DFT results

Task: estimate the HISS result for α-MnSe (Fm-3m) (remark: not the ground state).
Answer: net spin moment 2.50 μB/atom